Computed values

compound	symmetry	experimental value	theory	result
barium aluminum oxide (Ba4Al6O13)	R32	-	r2SCAN	mean atomic volume 16.1 Å³/atom
hcp iron	-	Fe (cubic): saturation magnetisation = 2.16 T (298 K); Fe (γ, Fm-3m): ordered moment = 0.7 μB (for Fe, neutron diffraction)	r2SCAN	maximum atomic magnetic moment μ_max 2.87 μB; saturation magnetization 2.65 T; abs((N_↑ − N_↓)/(N_↑ + N_↓)) at E_F 74 %; min(E_non-FM) − E_FM 110 meV per magnetic atom
Li-Er-Ir compound LiEr3Ir2	P-3m1	-	r2SCAN	B_0 105 GPa
Na2InTiP3O12	Cc	-	r²SCAN+rVV10	magnetic moment 0.00 μ_B/atom
CuPS	Pnma	-	r2SCAN	mean atomic volume 17.3 Å³/atom
Mg2Sb4SiI8	P3m1	-	r²SCAN+rVV10	B_0 15 GPa
hafnium nickel phosphide (HfNiP)	Pnma	-	r2SCAN	mean atomic volume 13.7 Å³/atom
magnesium zinc aluminum selenide (Mg12Zn3AlSe16)	R3m	-	r2SCAN	mean atomic volume 25.5 Å³/atom